DFT results

BaAuAs in P63/mmc, no. 194 was studied in r2SCAN+rVV10, where its net magnetic moment μ equals 0.00 μ_B/atom.